Calculated properties

* gas-phase dissociative ionization e⁻ + LaEt3 → LaEt2 + C2H5⁺ + 2 e⁻: B2GP-PLYP-D3(BJ)//ωB97X-D3(BJ) (remark: not checked against measurements) reaction threshold energy from thermochemistry at 0 K 10.77 eV
* gas-phase reaction e + PH2(NiPr2) → PH(NiPr2) + H⁺ + 2e: PBE0-D3(BJ)//ωB97X-D3(BJ) (remark: not checked against measurements) reaction threshold energy from thermochemistry at 0 K 16.58 eV
* the gas-phase dissociative ionization e⁻ + MgCp(OSiMe3) → Mg(OSiMe3) + Cp⁺ + 2 e⁻: r²SCAN-D4//ωB97X-D3(BJ) (remark: not checked against measurements) reaction threshold energy from thermochemistry at 0 K 11.60 eV
* gas-phase ion-pair formation e⁻ + VEt4 → VEt3⁺ (rearranged) + C2H5⁻ + e⁻: ωB97M-V//ωB97X-D3(BJ) (remark: not checked against measurements) reaction threshold energy from thermochemistry at 0 K 8.50 eV
* gas-phase dissociative electron attachment e⁻ + Co(CO)2(NO)(thf) → Co(CO)2(thf) + NO⁻, thf: tetrahydrofuran: ωB97M-V//ωB97X-D3(BJ) (remark: not checked against measurements; spin-contaminated) reaction threshold energy from thermochemistry at 0 K 1.61 eV
* gas-phase dissociative electron attachment e⁻ + MgCp(CF3) → MgCp⁻ + CF3: PBE0-D3(BJ)//ωB97X-D3(BJ) (remark: not checked against measurements) reaction threshold energy from thermochemistry at 0 K 1.85 eV
* gas-phase dissociative electron attachment e⁻ + PCl2(OSiMe3) → PCl2 + OSiMe3⁻: CCSD(T)//ωB97X-D3(BJ) (remark: not checked against measurements) reaction threshold energy from thermochemistry at 0 K 1.44 eV
* gas-phase ion-pair formation e⁻ + BMe2(NiPr2) → BMe(NiPr2)⁺ + CH3⁻ + e⁻: B2GP-PLYP-D3(BJ)//ωB97X-D3(BJ) (remark: not checked against measurements) reaction threshold energy from thermochemistry at 0 K 9.32 eV
* the gas-phase dissociative ionization e⁻ + BMe3(PMe3) → BMe3 + PMe3⁺ + 2 e⁻: ωB97M-V//ωB97X-D3(BJ) (remark: not checked against measurements) reaction threshold energy from thermochemistry at 0 K 8.46 eV
* gas-phase ion-pair formation e⁻ + InH(NMe2) → InH⁻ + NMe2⁺ (rearranged) + e⁻: PBE0-D3(BJ)//ωB97X-D3(BJ) (remark: not checked against measurements) reaction threshold energy from thermochemistry at 0 K 6.56 eV
* gas-phase dissociative ionization e⁻ + RuH(iPr-amd)(CO)2 → Ru(iPr-amd)(CO)2 + H⁺ + 2 e⁻, iPr-amd: N,N'-diisopropylacetamidinato: r²SCAN-D4//ωB97X-D3(BJ) (remark: not checked against measurements) reaction threshold energy from thermochemistry at 0 K 16.44 eV
* gas-phase dissociative ionization e⁻ + Ti(NMe2)3 → Ti(NMe2)2 + NMe2⁺ (rearranged) + 2 e⁻: B2GP-PLYP-D3(BJ)//ωB97X-D3(BJ) (remark: not checked against measurements) reaction threshold energy from thermochemistry at 0 K 9.39 eV
* gas-phase dissociative ionization e⁻ + PMe2Ph → PMePh + CH3⁺ + 2 e⁻: CCSD(T)//ωB97X-D3(BJ) (remark: not checked against measurements) reaction threshold energy from thermochemistry at 0 K 12.76 eV
* the gas-phase dissociative ionization e⁻ + BMe3(NHMe2) → BMe3 + HNMe2⁺ + 2 e⁻: PBE0-D3(BJ)//ωB97X-D3(BJ) (remark: not checked against measurements) reaction threshold energy from thermochemistry at 0 K 8.78 eV
* the gas-phase dissociative ionization e⁻ + GeCl2(PMe3) → GeCl(PMe3) + Cl⁺ + 2 e⁻: CCSD(T)//ωB97X-D3(BJ) (remark: not checked against measurements) reaction threshold energy from thermochemistry at 0 K 16.85 eV
* gas-phase dissociative electron attachment e⁻ + AlF3(PMe3) → AlF2(PMe3)⁻ (as loosely held pieces) + F: CCSD(T)//ωB97X-D3(BJ) (remark: not checked against measurements) reaction threshold energy from thermochemistry at 0 K 5.89 eV
* gas-phase ion-pair formation e⁻ + Co(CO)2(NO)(thf) → Co(CO)(NO)(thf)⁻ (as loosely held pieces) + CO⁺ + e⁻, thf: tetrahydrofuran: B2GP-PLYP-D3(BJ)//ωB97X-D3(BJ) (remark: not checked against measurements) reaction threshold energy from thermochemistry at 0 K 14.58 eV
* gas-phase dissociative electron attachment e⁻ + Cr(C2Me2)(CO)4 → Cr(CO)4⁻ + MeC≡CMe, C2Me2: 2-butyne: PBE0-D3(BJ)//ωB97X-D3(BJ) (remark: not checked against measurements) reaction threshold energy from thermochemistry at 0 K 0.32 eV
* gas-phase dissociative ionization e⁻ + InCl2(SMe) → InCl2 + SMe⁺ (rearranged) + 2 e⁻: B2GP-PLYP-D3(BJ)//ωB97X-D3(BJ) (remark: not checked against measurements) reaction threshold energy from thermochemistry at 0 K 10.69 eV
* the gas-phase dissociative electron attachment e⁻ + AlCl2(hmds) → AlCl2⁻ + hmds, hmds: bis(trimethylsilyl)amido: PBE0-D3(BJ)//ωB97X-D3(BJ) (remark: not checked against measurements) reaction threshold energy from thermochemistry at 0 K 2.47 eV
* gas-phase dissociative electron attachment e⁻ + MgCp(SiMe3) → MgCp⁻ + SiMe3: B2GP-PLYP-D3(BJ)//ωB97X-D3(BJ) (remark: not checked against measurements) reaction threshold energy from thermochemistry at 0 K 1.51 eV
* gas-phase dissociative ionization e⁻ + PMe2(tBu) → PMe(tBu)⁺ + CH3 + 2 e⁻: r²SCAN-D4//ωB97X-D3(BJ) (remark: not checked against measurements) reaction threshold energy from thermochemistry at 0 K 10.15 eV
* gas-phase ion-pair formation e⁻ + TeH(hmds) → TeH⁻ + hmds⁺ (rearranged) + e⁻, hmds: bis(trimethylsilyl)amido: r²SCAN-D4//ωB97X-D3(BJ) (remark: not checked against measurements) reaction threshold energy from thermochemistry at 0 K 5.84 eV
* the gas-phase ion-pair formation e⁻ + Hf(NMe2)3(OAc) → Hf(NMe2)3⁺ + OAc⁻ + e⁻: r²SCAN-D4//ωB97X-D3(BJ) (remark: not checked against measurements) reaction threshold energy from thermochemistry at 0 K 7.87 eV